Simulation summary

crystal & symmetry & case & measured & functional & remark & result \\
\hline
cubic strontium fluoride & No. 225 & +1% biaxial strain in the (001) plane & - & PBE & - & hole mass (harmonic mean over directions) 2.265 m_e; energy relative to the unstrained cell 1.288 meV/atom; mean in-plane stress, positive in tension 1.257 GPa \\
Ga4 Mg1 O8 Zn1 & No. 216 & +2.4% biaxial strain in the (110) plane & - & PBE & doubtful & hole mass (harmonic mean over directions) 2.019 m_e \\
Ga3 In1 S4 & No. 156 & on the lattice of InGa3Se4 & - & LDA & - & hole mass (harmonic mean over directions) 0.632 m_e \\
titanium dioxide-II & No. 60 & - & TiO2 (anatase, I41/amd): hole mass = 0.8 m_e & PBEsol & - & hole mass (harmonic mean over directions) 1.478 m_e \\
In3 O6 Sc1 & No. 146 & - & - & LDA & doubtful & hole mass (harmonic mean over directions) 1.937 m_e \\
SnPbSSe & - & sheet, +1.5% biaxial strain in its plane & - & revPBE & - & hole mass (harmonic mean over directions) 0.232 m_e \\
I2 Te2 Zr1 & - & 2D form & - & r2SCAN & - & hole mass (harmonic mean over directions) 1.939 m_e \\
K2NiF4-type Sr$_{2}$ZrO$_{4}$ & - & - & - & PBEsol & - & hole mass (harmonic mean over directions) 1.482 m_e \\
BaSrTi2O6 & P4/mmm & - & - & r2SCAN & doubtful & hole mass (harmonic mean over directions) 1.119 m_e \\
O6 Sn1 Sr2 Zr1 & No. 87 & +1.5% biaxial strain in the (100) plane & - & PBEsol & doubtful & hole mass (harmonic mean over directions) 2.268 m_e \\
Ga2 Se1 Te1 & No. 156 & -0.8% uniaxial strain along [11-20] & - & PBE+D3(BJ) & doubtful: the gap is so narrow that the bands may be inverted & hole mass (harmonic mean over directions) 0.106 m_e \\
S4 Se1 Zn5 & No. 119 & - & - & LDA & - & hole mass (harmonic mean over directions) 0.333 m_e \\
Al1 Ga1 In1 N3 & No. 8 & - & - & PBEsol & doubtful & hole mass (harmonic mean over directions) 0.493 m_e \\
CsCl-type cesium hydride & - & - & - & PBE+D3(BJ) & - & hole mass (harmonic mean over directions) 0.508 m_e \\
Ge2 Mg1 O5 Si1 & No. 156 & - & - & r²SCAN+rVV10 & doubtful: the gap is so narrow that the bands may be inverted & hole mass (harmonic mean over directions) 1.894 m_e \\
Si5GeP8 & Cc & - & - & LAK & - & hole mass (harmonic mean over directions) 1.817 m_e \\